Simulation summary

Task: estimate the HSE06 result for CdH2O2 (No. 44).
Answer: calculated Eg^dir 3.39 eV

Task: estimate the HSE06 result for CdClO2Tl (No. 11).
Answer: calculated Eg^dir 1.97 eV, theoretical density 6.13 g/cm^3 and energy above the convex hull of competing phases 123 meV atom⁻¹

Task: estimate the HSE06 result for CrMoO3 (No. 148).
Answer: calculated Eg^dir 2.60 eV and theoretical density 6.28 g/cm^3

Q: What does HSE06 give for Tl2O (R-3m)?
A: The calculated Eg^dir is 0.92 eV.

Measurements on AlBMgO4 (Pnma) find a density of 3.48 g/cm³ (sinhalite, specific gravity).
Task: estimate the HSE06 result for AlBMgO4 (No. 62).
Answer: calculated Eg^dir 8.41 eV and theoretical density 3.46 g/cm^3

Q: What does HSE06 give for CaF6NaSc (No. 143)?
A: The calculated Eg^dir is 8.89 eV.

Q: What does r2SCAN give for Ge3O11Sr3Ti2 (No. 65)?
A: The calculated Eg^dir is 1.80 eV.

Q: What does PBE0 give for chalcopyrite TlAgSe2 (I-42d)?
A: The calculated Eg^dir is 0.63 eV and the theoretical density is 6.67 g/cm^3.